DFT results

[r2SCAN ΔSCF] silicon-I, Sn_{Si}–Pt_{Si} pair, charge +2, atom: Sn with 3 Si at 2.55 to 2.56 Å and 1 Pt at 2.59 Å, part of the defect (remark: such values missed their lab check, which had only other elements; one k-point can split like atoms by about 0.3 eV): initial-state component of the Sn 3d XPS chemical shift, referenced to tin substituting for silicon in the 0 charge state = 0.91 eV